First-principles data

* adsorbed Rh monomer on TiN(111) precovered with one monolayer of O in the positions of the next N atoms: transition-state theory on r²SCAN+rVV10 (remark: this method missed its lab check on barriers; an idealized termination) rate per path of hopping in the easiest direction (25 °C) 4.6e+08 s⁻¹, rate per path of hopping in the easiest direction (100 °C) 2.6e+09 s⁻¹, rate per path of hopping in the easiest direction (250 °C) 1.9e+10 s⁻¹, rate per path of hopping in the easiest direction (400 °C) 5.7e+10 s⁻¹
* adsorbate-free Ru(0001), band of the antisymmetric C-H stretch of CH3 bonded to C (2 modes per cell) at the reacting site after the step EtSH → SEt* + H* (EtSH dissociates at a bond to H), 1.0 nm² supercell: r²SCAN+rVV10 (remark: the product may have lower forms) mean length of the stretching bonds 1.093 Å, Cartesian force constant between the bond's two atoms (along the bond) 29.9 eV/Å², share of the named motion in the band 80 %
* InGaZnO4 (amorphous, quench rate = 270 K/ps), O atom (neighbours Zn at 1.88 Å (which has 4 O), Zn at 1.92 Å (4 O), Zn at 1.98 Å (4 O), Zn at 2.14 Å (5 O); 3.51 Å from the defect) at an O vacancy (charge 0; the missing O was bonded to 1 In, 1 Ga and 2 Zn; nearest metals Zn at 1.7 Å, Zn at 1.7 Å, Ga at 1.7 Å, In at 2.4 Å and In at 3.4 Å), 1 eV smearing, energy calibration from the experimental ZnO peak position: r²SCAN with a full core hole (remark: not checked against measurements; a learned potential made the glass; includes a lasting rearrangement of the glass) peak cross-section of the O K-edge absorption (1st of 3 peaks) 1.13 Mb, peak cross-section of the O K-edge absorption (2nd of 3 peaks) 0.80 Mb, peak cross-section of the O K-edge absorption (3rd of 3 peaks) 0.46 Mb
* hydroxylated (010) surface of β-Ga2O3 with terminal and bridging OH densities of 5.8 and 5.8 nm⁻², respectively, reaction O-H* + SnMe4 → O-SnMe3* + CH4 (first ligand exchange), surface cell area 1.37 nm²: RPBE//r²SCAN+rVV10 (remark: r2SCAN+rVV10 missed its lab check on barriers) activation barrier (from the adsorbed state) 1.40 eV, transition-state energy (relative to the separated reactants) 1.97 eV, reverse barrier (from the adsorbed products) 2.01 eV, overall barrier (largest rise from any state to a later one, desorption included) 1.97 eV
* an O vacancy with added NH near the interface of Si4O5N2 on Si(001), 0.3 Å into the amorphous Si4O5N2 from interface 1: r2SCAN (remark: one site in one model; one charge is only metastable; the passivant doesn't stay bonded at the defect; the same calculation in HSE06 missed its lab check) transition level above valence band of Si (0/-1) 3.30 eV
* two-atom system of uncharged Ar and Se in free space, most stable electronic state found: scalar-relativistic r²SCAN energy of the next electron configuration found above the lowest (0.25 Å apart) 0.07 eV, energy of the next electron configuration found above the lowest (0.3 Å apart) 0.96 eV, energy of the next electron configuration found above the lowest (0.35 Å apart) 0.97 eV, energy of the next electron configuration found above the lowest (0.4 Å apart) 0.38 eV, energy of the next electron configuration found above the lowest (0.45 Å apart) 0.03 eV, energy of the next electron configuration found above the lowest (0.7 Å apart) 0.85 eV
* La-doped wurtzite AlN with La on 8.33% of cation sites, (0001) film, ε_xx = ε_yy = +2%, single SQS cell (Al44La4N48): r2SCAN (remark: not checked against measurements) static permittivity perpendicular to c (at fixed strain) 9.89, static permittivity along c (at fixed strain) 11.80
* amorphous SiO2 surface at a coverage of 4.1 OH per nm², C atom (in CH3; bonded to 3 H, and to O of the surface) of reacted CH2 (turned into CH3 (with H from the slab, on O)), at a coverage of 0.69/nm²: HSE06 ΔSCF on r²SCAN+rVV10 geometries (remark: its lab check passed, but had no case like this; one small patch, and a learned potential made the glass; the surface is metastable, as it has a lower form; other products may be lower) core-level C 1s binding energy (from the vacuum level of the adsorbate-free surface, calibrated to one measured line) 292.49 eV
* gas-phase dissociation SiH2(CF3)⁺ (rearranged) → SiH2 + CF3⁺: ωB97M-V//ωB97X-D3(BJ) (remark: not checked against measurements) dissociation energy at 0 K 4.88 eV
* free-standing (100)-cut slab of Pbca TiO2 (brookite) containing 3 layers of metal atoms, indices based on a 9.2 × 5.4 × 5.1 Å unit cell, bare surfaces: LDA on r²SCAN+rVV10 geometries (remark: not checked against measurements; these methods wrongly put other TiO2 phases below rutile) energy relative to the bulk rutile (P42/mnm) phase 663.6 meV per cation, energy of the crystal that it was cut from relative to the bulk rutile (P42/mnm) phase -31.7 meV per cation
* Si(111) whose top-layer Si atoms each carry one H, etch step (*Si)2SiF2 + HF(g) → (*Si)SiF3 + *SiH (HF breaking the Si-Si back bond; once the site has reacted with 1 HF), surface unit cell of 1.15 nm²: r²SCAN+rVV10 length of the new Si-F bond in the product 1.59 Å, length of the new Si-H bond in the product 1.48 Å
* gas-phase reaction Al(C2H5)2(dmap) → AlH(C2H5)(dmap) + C2H4, dmap: 1-dimethylamino-2-propoxide: transition-state theory on CCSD(T)//PBE0-D3(BJ) with Lindemann falloff (remark: the same calculation in ωB97M-V missed its lab check on main-group rates) log10 of the rate constant in s⁻¹ (300 °C, in 100 Pa of N2) -6.3
* Mo(110)/MoO2/Mo(110) heterostructure with bcc Mo and a melt-and-quench MoO2 layer of about 4 Å, averaged over 3 small configurations, listed bottom upward, close-packed rows parallel: r²SCAN + Landauer transport (remark: this method missed its lab check on sharp joins of pure metals; a learned potential made the glass; the film has reacted with the leads) specific resistance 3.53 fΩ m²
* gas-phase elimination of the OH⁻ anion from NiCl(OH)⁻ to leave NiCl: ωB97M-V//ωB97X-D3(BJ) (remark: not checked against measurements; an electronic state is unsure) dissociation energy at 0 K 4.18 eV
* gaseous GaH(AsH3), name: (arsine)hydridogallium: ωB97X-D3(BJ) Hirshfeld charge on the Ga atom 0.07 e, Hirshfeld charge on the lone H on the central Ga -0.20 e, Hirshfeld charge on the arsine ligand 0.13 e
* a-HfO2 with a surface OH coverage of 6.7 per nm², reaction O-H* + SiMe3(NEt2) → O-SiMe3* + HNEt2 (SiMe3(NEt2) = (diethylamino)trimethylsilane), cell footprint 1.19 nm², gas pressure set to 10 Pa: transition-state theory on ωB97M-V//r²SCAN+rVV10 (remark: not checked against measurements; one patch of a glass that a learned potential made) Arrhenius activation energy of desorption of the gaseous product (250 °C) 0.56 eV, log10 of the rate constant of desorption of the gaseous product in s⁻¹ (250 °C) 11.6